Calculated properties

In2AlN3 [P3m1] / LAK / orientationally averaged effective hole mass (harmonic average): 0.430 mₑ
BeCdHgSe3 [P3m1], +0.5% biaxial strain in the (0001) plane / GGA-PBEsol (remark: doubtful: the gap is so narrow that the bands may be inverted) / orientationally averaged effective hole mass (harmonic average): 0.105 mₑ
GeAsSe [Pnna, no. 52], +2.25% biaxial strain in the (001) plane, other dimensions held / r2SCAN+D3(BJ) (remark: doubtful) / orientationally averaged effective hole mass (harmonic average): 0.703 mₑ
LiZn2SbSe4 [I-42m, no. 121] / GGA-PBEsol / orientationally averaged effective hole mass (harmonic average): 0.697 mₑ
C4H4O2 [P-1, no. 2], at 1 GPa / MN15-L (remark: doubtful) / orientationally averaged effective hole mass (harmonic average): 2.836 mₑ
GST124, free-standing 2D crystal / r²SCAN / orientationally averaged effective hole mass (harmonic average): 0.219 mₑ
gold(I) cyanide [P6mm, no. 183] / r2SCAN+D3(BJ) (remark: doubtful) / orientationally averaged effective hole mass (harmonic average): 0.518 mₑ
C12H4F4Br2O2 [P-1, no. 2] / DFT-LDA / orientationally averaged effective hole mass (harmonic average): 2.436 mₑ
scandium aluminum oxide Sc3AlO6 [R3, no. 146] / WC (remark: doubtful) / orientationally averaged effective hole mass (harmonic average): 1.425 mₑ
C4H7I2NS2 [Cc, no. 9], at 5 GPa / PBEsol+D3 / orientationally averaged effective hole mass (harmonic average): 1.664 mₑ
magnesium cadmium zinc telluride Mg2CdZnTe4 [Cm, no. 8], -1% uniaxial strain along [001] / GGA-PBEsol / orientationally averaged effective hole mass (harmonic average): 0.325 mₑ
strontium lanthanum tin oxide SrLa2SnO6 [R3, no. 146], +2% biaxial strain in the (0001) plane, other dimensions held / GGA-PBEsol (remark: doubtful) / orientationally averaged effective hole mass (harmonic average): 1.740 mₑ
barium strontium chloride BaSrCl4 [P4/mmm, no. 123], +2.4% biaxial strain in the (110) plane, other dimensions held / DFT-LDA / orientationally averaged effective hole mass (harmonic average): 0.972 mₑ / ΔE vs. the undeformed cell: 10.48 meV atom⁻¹ / average in-plane normal stress (+ tensile, − compressive): 2.378 GPa
magnesium sulfide [R3m, no. 160] / r²SCAN / orientationally averaged effective hole mass (harmonic average): 0.789 mₑ / Voigt–Reuss–Hill shear modulus: 21.08 GPa / polycrystalline Young's modulus (Hill): 56.59 GPa / elastic stiffness constant C11: 91.18 GPa / elastic stiffness constant C12: 49.40 GPa
Ca3GeO5 [P-43m, no. 215], -1% biaxial strain in the (001) plane / vdW-DF2 (remark: doubtful) / orientationally averaged effective hole mass (harmonic average): 2.135 mₑ
C6Cl4S4 [P2_1/c, no. 14] / PBEsol+D3(BJ) / orientationally averaged effective hole mass (harmonic average): 2.828 mₑ
magnesium silver aluminum sulfide Mg2AgAlS4 [Aem2, no. 39] / GGA-PBEsol (remark: doubtful) / orientationally averaged effective hole mass (harmonic average): 1.044 mₑ
C10H14O4Pt [P-1], at 1.5 GPa / MVS (remark: doubtful) / orientationally averaged effective hole mass (harmonic average): 1.665 mₑ
Ag2Mo2O7 [P-1], +1% biaxial strain in the (100) plane / r2SCAN+rVV10 (remark: doubtful) / orientationally averaged effective hole mass (harmonic average): 1.926 mₑ
cesium scandium bromide Cs2ScBr5 [P4/mmm, no. 123] / HSE12s (remark: doubtful) / orientationally averaged effective hole mass (harmonic average): 1.363 mₑ
In4GaSb5 [I-4] / mBJ / orientationally averaged effective hole mass (harmonic average): 0.065 mₑ
K3AsP2 [C2/c, no. 15] / SCAN (remark: doubtful) / orientationally averaged effective hole mass (harmonic average): 2.313 mₑ
C6H6BrN [P2_1/m, no. 11], at 6 GPa / HSE06+D3(BJ) (remark: doubtful) / orientationally averaged effective hole mass (harmonic average): 2.391 mₑ
strontium oxide [Pm-3m, no. 221], at 10 GPa / DFT-LDA / orientationally averaged effective hole mass (harmonic average): 0.738 mₑ
C22H18O2 [P-1], at 1 GPa / rVV10 (remark: doubtful) / orientationally averaged effective hole mass (harmonic average): 3.373 mₑ
magnesium zinc cadmium selenide Mg4Zn3CdSe8 [C2, no. 5], +3% uniaxial strain along [001] / r²SCAN / orientationally averaged effective hole mass (harmonic average): 0.440 mₑ / ΔE vs. the undeformed cell: 3.704 meV atom⁻¹ / σ_uniaxial (tensile > 0): 1.585 GPa
Rb2SiH6 [Fm-3m] / r²SCAN / orientationally averaged effective hole mass (harmonic average): 1.462 mₑ
Li4Nb4SO7 [Cm, no. 8], +2.25% biaxial strain in the (001) plane / r²SCAN / orientationally averaged effective hole mass (harmonic average): 0.733 mₑ / ΔE vs. the undeformed cell: 9.281 meV atom⁻¹ / average in-plane normal stress (+ tensile, − compressive): 6.420 GPa
C12H28NiP2Se4 [P2_1/c, no. 14], at 3 GPa / r2SCAN+rVV10 (remark: doubtful) / orientationally averaged effective hole mass (harmonic average): 7.270 mₑ
silane [I-43m, no. 217] / HSE06+D3 (remark: doubtful) / orientationally averaged effective hole mass (harmonic average): 1.394 mₑ
B1 sodium fluoride, +0.8% biaxial strain in the (001) plane / PBEsol+D3(BJ) / orientationally averaged effective hole mass (harmonic average): 2.298 mₑ / ΔE vs. the undeformed cell: 0.326 meV atom⁻¹ / average in-plane normal stress (+ tensile, − compressive): 1.074 GPa
yttrium scandium oxide Y3ScO6 [R3, no. 146], -1.6% uniaxial strain along [0001] / HSE (remark: doubtful) / orientationally averaged effective hole mass (harmonic average): 2.247 mₑ